DFT results

Q: What does HSE give for Li2LuYO4 (Pc)?
A: The calculated VBM–CBM gap is 5.7 eV.

Task: estimate the DD-r2SCANH with spin-orbit coupling result for Sr2CuO2I (R-3m).
Answer: calculated VBM–CBM gap 4.7 eV

Q: What does HSE give for ZnMnTi2O6 (R3)?
A: The calculated VBM–CBM gap is 3.1 eV.

Q: What does HSE give for FeSbAs (Pmn21)?
A: The calculated VBM–CBM gap is 0.0 eV.

Task: estimate the GGA-PBE result for NaAuSn (Pnma, #62).
Answer: calculated VBM–CBM gap 0.0 eV

Q: What does r²SCAN give for Rb2MnSe2 (Ibam, #72)?
A: The calculated VBM–CBM gap is 2.5 eV.

Task: estimate the an optimally tuned hybrid with spin-orbit coupling result for RhNbO4 (Cmm2, #35).
Answer: calculated VBM–CBM gap 1.6 eV

Q: What does r2SCAN+rVV10 give for Ca4MnSe5 (R-3m, #166)?
A: The calculated VBM–CBM gap is 2.0 eV.

Task: estimate the HSE result for CsBi(SeO4)2 (P-3, #147).
Answer: calculated VBM–CBM gap 4.8 eV

Task: estimate the HSE result for Li2MgTiO4 (P4122).
Answer: calculated VBM–CBM gap 5.0 eV

Q: What does HSE give for Cs2InAsTe (Ima2)?
A: The calculated VBM–CBM gap is 1.9 eV.

Task: estimate the r²SCAN result for NaWSbO6 (P1, #1).
Answer: calculated VBM–CBM gap 2.8 eV

Task: estimate the r²SCAN result for Sr3MoO6 (R-3, #148).
Answer: calculated VBM–CBM gap 2.9 eV

Task: estimate the HSE result for Lu2CdTe4 (Fd-3m, #227).
Answer: calculated VBM–CBM gap 0.7 eV

Task: estimate the an optimally tuned hybrid with spin-orbit coupling result for CsRbLu2O4 (P-6m2, #187).
Answer: calculated VBM–CBM gap 5.1 eV

Task: estimate the GGA-PBE result for Rb2Tl3Hf2F13 (C2/m, #12).
Answer: calculated VBM–CBM gap 4.5 eV

Q: What does HSE give for LuAlF6 (Fm-3m)?
A: The calculated VBM–CBM gap is 9.5 eV.

Task: estimate the r2SCAN+U result for RbCuCoF7 (Pm, #6).
Answer: calculated VBM–CBM gap 1.7 eV

Q: What does HSE give for Cs3CuAu2Sb2 (C2/m, #12)?
A: The calculated VBM–CBM gap is 1.7 eV.

Q: What does GW (G0W0 from r2SCAN) give for Sr3In2P4 (Pnnm) (start: r²SCAN)?
A: The calculated VBM–CBM gap is 1.5 eV.

Task: estimate the r²SCAN result for beryllium carbonate (Ama2, #40).
Answer: calculated VBM–CBM gap 6.7 eV

Q: What does r²SCAN give for NiB (I4/mmm)?
A: The calculated VBM–CBM gap is 0.0 eV.
Measurements on NiB (Cmcm) find a band gap of 0 eV (metallic, no gap).

Task: estimate the HSE result for Ag2AuI3 (Cmc21).
Answer: calculated VBM–CBM gap 2.5 eV

Q: What does r²SCAN give for Na9Au2Sb4 (R-3m, #166)?
A: The calculated VBM–CBM gap is 0.0 eV.